Calculated properties

HSE06 run on Ga2 O7 Ti2 (space group C2/m), temperature: 300 finished: HSE06 lattice thermal conductivity κ_lat in the c direction at 300 K from the phonon Boltzmann equation = 2.93 W m-1 K-1
PBEsol run on Ir2 Na1 O6 Pt1 (space group Cmmm) finished: shear modulus G = 76 GPa, E = 202 GPa
r²SCAN run on chalcopyrite CuInS2 (space group I-42d), (102) surface finished: surface energy per unit area = 0.57 J m⁻²
r²SCAN run on Heusler MgNi₂Sb finished: bulk elastic modulus = 128 GPa
r²SCAN run on N4 Os1 Tc7 (space group P3̄m1) finished: calculated bandgap = 0.00 eV
r²SCAN run on Ag2 Al2 Ga1 (space group R3̄m) finished: calculated density = 6.78 g cm⁻³, cohesive energy (E_coh) = 3.15 eV atom⁻¹, density of states at the Fermi energy = 0.249 per eV per atom
r²SCAN run on Ru3 Sb3 Sn4 (space group Im3̄m) finished: mean atomic volume = 20.7 Å^3/atom
HSE06 run on Pb4HfTi3O12 (space group R-3m) finished: calculated density = 8.08 g cm⁻³, formation energy ΔEcp relative to the most competing phases = 230 meV per atom
r²SCAN run on Ca1 Nb2 O8 Th1 (space group C2) finished: shear modulus G = 53 GPa, E = 139 GPa
r²SCAN run on Hf1 N4 Sc3 (space group Pm3̄m) finished: calculated density = 6.75 g cm⁻³, formation energy ΔEcp relative to the most competing phases = -1 meV per atom, cohesive energy (E_coh) = 6.88 eV atom⁻¹, density of states at the Fermi energy = 0.14 per eV per atom
r2SCANh run on C5 Ga2 Mg2 N10 (space group P1̄) finished: calculated lowest direct bandgap = 4.12 eV, calculated density = 3.07 g cm⁻³
r²SCAN run on magnesium germanium diarsenide (MgGeAs₂) (space group I4̄2d) finished: net magnetization = 0.00 Bohr magnetons per atom